DFT results

When ordered LiZnAs0.5P0.5 (P-4m2, #115) is calculated with WC (remark: doubtful: it includes the strain energy of another functional's geometry), the energy of mixing from LiZnP and LiZnAs in the F-43m structure is 4.620 meV/atom.
When ordered Sr0.5Ca0.5WO4 (I-4, #82) is calculated with DFT-PBEsol (remark: doubtful: it includes the strain energy of another functional's geometry), the energy of formation is -2.69 eV/atom.
When Zr2N(001) (P42/mnm, #136) (8.2 Å thick layer) is calculated with rev-vdW-DF2, the work function is 3.27 eV.
We ran DFT (LDA) on In2GaSbAs2(11-20) (P3m1, #156) (6.6 Å thick layer) and found that its calculated band gap is 0.34 eV.
We ran DFT (LDA) on hexagonal close-packed metallic lead(0001) (8.8 Å thick layer) and found that its work function is 4.32 eV. Measurements on Pb (Fm-3m) find a work function of 4.05 eV (photoelectric).
We ran PBE0@PBE on Ge2Si3O10 (C2) and found that its calculated widest gap near the Fermi level is 7.150 eV and its calculated gap between filled and empty levels is 7.150 eV.
When ordered Ta0.25Nb0.75O2 (Pmmm, #47) is calculated with DFT (r2SCAN), the energy of formation is -2.81 eV/atom.
When Ge incorporated on the Ga sublattice (Ge_Ga) (site 2 of 2) in ordered Ga0.75Al0.25As (Pmm2, #25) (1 of 12 replaced) is calculated with DFT-PBEsol, the lattice constant a is 4.038 Å, the lattice constant b is 8.069 Å, the lattice constant c is 5.705 Å, the mean distance from the doped site to its 4 nearest neighbours is 2.510 Å and the change in volume per atom is 0.976 %.
When ordered TiW0.5Mo0.5Si2 (Pmm2, #25) (at a (001) biaxial strain of +1.5%, indices referred to the ordered structure's axes) is calculated with DFT-PBEsol, the density of states within about 0.4 eV of the Fermi level is 0.449 states/eV per atom.
When a neutral Ta vacancy in Ta (Im-3m) (32-atom cell) is calculated with DFT-PBEsol, the density of states within about 0.4 eV of the Fermi level is 1.181 states/eV per atom.
We ran DFT (r2SCAN) on ordered Be5Hf0.5Zr0.5 (P6/mmm, #191) and found that its bulk modulus is 132 GPa.
When In incorporated on the Sn sublattice (In_Sn) (next to 4 Sn) in Sn2SiGe3 (P3m1, #156) (1 of 12 replaced) is calculated with revPBE (remark: doubtful), the net spin moment of the cell is 0.298 μB and the largest spin moment on one atom is 0.038 μB.
When N incorporated on the O sublattice (N_O) in ilmenite-type lithium metaarsenate (R-3, #148) (1 of 24 replaced) is calculated with DFT (r2SCAN), the net spin moment of the cell is 1 μB and the largest spin moment on one atom is 0.615 μB.
We ran DFT (LDA) on neutral Hf on the Ta site (Hf_Ta) (site 1 of 2) in ordered Hf0.5Zr0.5TaSi2 (Pmm2, #25) (32-atom supercell, referenced to the pure elements) and found that its defect formation energy is -0.27 eV.
When a neutral W vacancy (site 2 of 3) in TaW3GeSi7 (Cm) (36-atom cell, from the pure elements) is calculated with DFT-PBE, the defect formation energy is 3.23 eV.
We ran DFT-PBE on a (001) film of PdAu2 (about 12 Å thick) and found that its work function is 5.14 eV.
We ran MACE-MPA-0 (machine-learned potential) on CdZrCSe (P3m1) and found that its volume is 23.2 Å³/atom.
We ran DFT-PBEsol on Mg2ZnO3(001) (C2/m, #12) (17.0 Å thick layer) and found that its ionization energy is 5.59 eV.
When La2NP (R-3m, #166) is calculated with DFT-PBE, the density of states within about 0.4 eV of the Fermi level is 0.163 states/eV per atom.
When GdN (Fm-3m) is calculated with DFT-PBE, the net moment is 3.50 μB/atom. When it is measured, the saturation moment per atom is 3.5 μB.
We ran DFT-PBEsol on TiMoC(100) (I-4m2, #119) (8.5 Å thick layer) and found that its density of states within about 0.2 eV of the Fermi level is 0.788 states/eV per atom.
When Ca2ZrTiO6 (I4/m) is calculated with r²SCAN+D3(BJ) (remark: doubtful), the hole mass (harmonic mean over directions) is 0.756 m_e.
We ran DFT (LDA) on ScAl2B5N8 (Cm, #8) (remark: doubtful: it includes the strain energy of another functional's geometry) and found that its energy of formation is -1.23 eV/atom.
We ran PBE+D3(BJ) on a sheet of Zn2NCl (P3m1, #156) (2L) (remark: doubtful) and found that its work function is 3.59 eV.
We ran PET-MAD-S 1.6 (machine-learned potential) on rhombohedral LN(11-20) (R3c, #161) (7.7 Å thick layer) and found that its surface energy is 1.30 J/m2.
When HfZr3C3N (C2/m, #12) is calculated with PBE+rVV10L, the density of states within about 0.4 eV of the Fermi level is 0.202 states/eV per atom.
We ran PBEsol+D3 on the (11-20) surface of LaAuO2 (R-3m) (3.9 Å film) and found that its surface energy is 1.01 J/m2.
When O incorporated on the N sublattice (O_N) in Sr2NCl (strontium nitride chloride) (R-3m, #166) (1-in-7 doping, with +1% equibiaxial strain parallel to (0001)) is calculated with DFT-PBEsol, the lattice constant a is 3.892 Å, the lattice constant c is 20.55 Å, the mean distance from the doped site to its 6 nearest neighbours is 2.639 Å and the change in volume per atom is -1.023 %.
When a neutral Sn monovacancy (V_Sn) in Ag3Cu3AlSn (Pm, #6) (32-atom supercell, referenced to the pure elements) is calculated with DFT-PBEsol (remark: doubtful: it includes the strain energy of another functional's geometry), the defect formation energy is 1.64 eV.
When Ga2AlPAs2 (Cm, #8) is calculated with PBEsol+D3(BJ), the calculated smallest direct gap is 1.292 eV.
When ZrTiGe2Si2 (C2) is calculated with DFT (r2SCAN), the energy of formation is -0.45 eV/atom.
When a (001) film of NaTl (sodium thallide) (thickness of about 8 Å, with substitution of the outermost Na by Rb) is calculated with LDA (VWN), the density of states within about 0.2 eV of the Fermi level is 0.736 states/eV per atom.